Computed values

Ca2Co2Ge2C (C2/m) by r2SCAN meta-GGA => average distance from the Co site to its first coordination shell 1.732 Å
SnPb4Se2Te3 (R3m) by BLYP => harmonic mean of the directional hole effective masses 0.115 m_e
NaInTe2 (I-42d) by GGA-PBEsol (remark: doubtful) => ε(0) 9.4
La2Ag3Cu (Cm) by HSE06 hybrid DFT => average DOS within approximately ±0.2 eV of the Fermi level 0.634 states/eV per atom